Calculated properties

Within DFT-r2SCAN, anti-post-perovskite V3PN is found to have a r2SCAN resistivity of a square wire of width 8 nm at 300 K, including any spin-orbit correction of 61.6 μΩ·cm, a Drude relaxation time at 300 K of 5.6 fs, a phonon contribution to the resistivity at 77 K from Ziman's formula with the r2SCAN functional and any spin-orbit coupling (SOC) correction of 7.71 μΩ·cm, a ħω_p (r²SCAN) of 3.64 eV, a r2SCAN phonon-limited temperature coefficient of resistivity α at 300 K with any correction for spin-orbit coupling of 0.394 % per K and a ratio of worst-direction to best-direction resistivity in r2SCAN, after any SOC correction of 1.82.
Sc3RuC4 (Immm) was studied in DFT-r2SCAN, where its shear modulus G equals 120 GPa and its tensile modulus equals 299 GPa.
Within DFT-HSE06, ZnBeSi2As4 (#121) is found to have a lattice thermal conductivity (LTC) along the highest-LTC direction, HSE06-BTE, 300 K of 45.58 W/m-K and a HSE06 isotope effect P = κ_pure/κ_nat − 1 on the lattice thermal conductivity at 300 K of 5.6 %.
Within Ziman's formula (on r²SCAN's electron-phonon coupling, with PBEsol's spin-orbit correction), La4Sb3 (#220) is found to have a r2SCAN phonon-limited temperature coefficient of resistivity α at 300 K with any correction for spin-orbit coupling of 0.343 % per K.
Within Boltzmann equation in r²SCAN, TlBS2 (#166) is found to have a r2SCAN BTE coherent share of κ_lat at 300 K of 28.50 %, a ratio of maximum to minimum directional lattice thermal conductivity at 300 K from the Boltzmann transport equation with the r2SCAN functional of 3.41, a κ_lat along the lowest-conductivity axis (T = 300 K, BTE, r²SCAN) of 0.32 W/m-K, an average phonon broadening relative to mode frequency at 300 K from the BTE with the r2SCAN functional of 3.41 % and an average lattice thermal conductivity at 300 K (r2SCAN) of 0.837 W/m-K.
Within DFT-r2SCAN, ordered Cd0.25Zn0.75O (#156) is found to have a total magnetic moment per atom of 0.00 Bohr magnetons per atom.
Within DFT-r2SCAN, Rb2GeTeO6 (#146) is found to have a total magnetic moment per atom of 0.00 Bohr magnetons per atom.
The (011) face of beta-silver aluminate was studied in DFT-r2SCAN, where its surface formation energy equals 1.26 J m-2.
Within DFT-r2SCAN, Ge2Te3 (#162) is found to have a K_0 of 23 GPa.
Within DFT-HSE06, Mg3SrGeN4 (#88) is found to have a calculated minimum direct band gap of 3.58 eV, a calculated band gap including spin-orbit coupling of 3.46 eV, a crystallographic density D_x of 4.10 g cm⁻³ and a ΔE vs. competing phases of -55 meV per atom.
Ga2SrSb2O7 (#155) was studied in DFT-r2SCAN, where its total magnetic moment per atom equals 0.00 Bohr magnetons per atom.
YS2 (P21/c) was studied in DFT-HSE06, where its calculated minimum direct band gap equals 1.99 eV.
The (11-1) surface of Ba2Rh2Sn (C2/c) was studied in r²SCAN+rVV10, where its surface formation energy equals 0.75 J m-2.
Within DFT-HSE06, W2Sr2N5 (#46) is found to have a total magnetic moment per atom of 0.00 Bohr magnetons per atom.
Co2Mg3La4 (#10) was studied in DFT-r2SCAN, where its ratio of the second-largest to the largest principal plasma energy equals 0.97, its flat-surface solar absorptance equals 40 %, its daylight transmittance at a film thickness of 200 nm equals 0.00 %, its quasi-static Q_LSPR (−ε_1/ε_2) at 555 nm equals 0.27, its 555 nm reflectivity equals 56 % and its polarised reflectance contrast ΔR at 555 nm equals 1 points.
AlB2-type scandium diboride was studied in r²SCAN, with independent particles, where its film k at 365 nm equals 1.90 and its film refractive index at 365 nm equals 2.61.